Computed values

## Cs3AgF7 (No. 127)
r2SCAN results
mean Bader basin volume (Cs): 34.6 Å³
mean Bader basin volume (Ag): 10.9 Å³
mean Bader basin volume (F): 15.9 Å³

## CrMnB3 (No. 63)
r2SCAN results
mean Bader basin volume (Cr): 8.2 Å³
mean Bader basin volume (Mn): 9.1 Å³
mean Bader basin volume (B): 7.6 Å³